Calculated properties

Within r2SCAN+rVV10+SOC, a 2D sheet of Ge4SSe2Te [Pm, monoclinic] (1 layer) is found to have an electron affinity of 3.3 eV. The (100) surface of BaBF5 [Pmn21] (12.4 Å film) was studied in PBEsol+D3, where its electron affinity equals 0.8 eV. Ag2Te2S(010) [C2/m, monoclinic] (4.2 Å film) was studied in r2SCAN, where its electron affinity equals 5.3 eV. A sheet of InSbO3 [R-3] (2 layers) was studied in HSEsol, where its electron affinity equals 2.0 eV. Within HSE06, Zn3Se2Te(100) [I-4m2, tetragonal] (8.2 Å film) is found to have an electron affinity of 3.4 eV. Within PBEsol, the (010) surface of Ga4N2PAs [Cm] (5.3 Å film) is found to have an electron affinity of 4.5 eV. The (100) surface of Bi2Se2Te [Immm] (10.6 Å film) was studied in HSE06, where its electron affinity equals 4.5 eV. Na2ZnPH(100) [P2_1/m, monoclinic] (12.0 Å film) was studied in LDA, where its electron affinity equals 0.8 eV. The (100) surface of RbCaCl3 [P4/mbm] (3.7 Å film) was studied in HSE06, where its electron affinity equals 1.9 eV. The (100) surface of Al2BAs3 [Imm2] (11.2 Å film) was studied in HSE06, where its electron affinity equals 4.2 eV. The (11-20) surface of Na2Li2CaBi2 [R-3m] (7.4 Å film) was studied in r2SCAN, where its electron affinity equals 3.1 eV. Within HSEsol, the (001) facet of indium orthotantalate (InTaO4) [C2/m, monoclinic] (13.2 Å film) is found to have an electron affinity of 5.6 eV. Within PBEsol, the (11-20) surface of CsTlTe [P3m1] (9.9 Å film) is found to have an electron affinity of 2.2 eV. A sheet of BiTe2 [C2/m] (1 layer) was studied in PBEsol+D3(BJ), where its electron affinity equals 4.2 eV. HgZnSe2(010) [Cm, monoclinic] (8.3 Å film) was studied in HISS, where its electron affinity equals 4.2 eV. The (001) surface of SrAg2Te2 [C2/c] (10.1 Å film) was studied in r2SCAN+D3(BJ)-ATM, where its electron affinity equals 3.0 eV. Within HSE06+D3, a 2D sheet of silicon monophosphide (SiP) [R3m, rhombohedral] (1 layer) is found to have an electron affinity of 4.3 eV. Within LDA, B5As3Sb2(100) [C2, monoclinic] (7.8 Å film) is found to have an electron affinity of 5.0 eV. The (010) surface of Ba2CN2Br2 [C2/m] (9.2 Å film) was studied in r2SCAN+SOC, where its electron affinity equals 1.3 eV. Within PBEsol, the (10-10) surface of SrSiV2O8 [P-3] (9.2 Å film) is found to have an electron affinity of 5.6 eV. The (100) surface of RbSnCl3 [P21/m] (16.5 Å film) was studied in PBEsol+D3, where its electron affinity equals 2.4 eV. RbK4F5(010) [C2/m, monoclinic] (7.6 Å film) was studied in HISS, where its electron affinity equals 0.6 eV. In2Al2P3As(11-20) [P3m1, trigonal] (8.1 Å film) was studied in sX-LDA, where its electron affinity equals 3.8 eV. Within LDA, a 2D sheet of ScSCl [Pmmn, orthorhombic] (2 layers) is found to have an electron affinity of 5.0 eV. Within optB88-vdW, vacancy-ordered double perovskite cesium hexachlorotellurate(111) (18.1 Å film) is found to have an electron affinity of 3.6 eV. Within HSE06, Ga2AlB2As5(010) [Cm, monoclinic] (7.4 Å film) is found to have an electron affinity of 4.1 eV. A 2D sheet of Cu2MoCl6 was studied in HISS, where its electron affinity equals 6.0 eV. Within HISS+SOC, the (101) facet of hafnium dioxide (HfO2) [P4_2/nmc, tetragonal] (11.7 Å film) is found to have an electron affinity of 1.6 eV. As measured, HfO2 (phase not stated) has an electron affinity of 2.5 eV. W2RuSe4(010) [P-1, triclinic] (13.2 Å film) was studied in PBEsol, where its electron affinity equals 4.3 eV. CdIn4As4Se(11-20) [R3m, rhombohedral] (6.5 Å film) was studied in r2SCAN, where its electron affinity equals 4.3 eV. CsCuSe(100) [Cmcm, orthorhombic] (10.9 Å film) was studied in r2SCAN+rVV10+SOC, where its electron affinity equals 1.2 eV. KNaPdS2(010) [Cmc2_1, orthorhombic] (11.0 Å film) was studied in PBEsol, where its electron affinity equals 3.4 eV.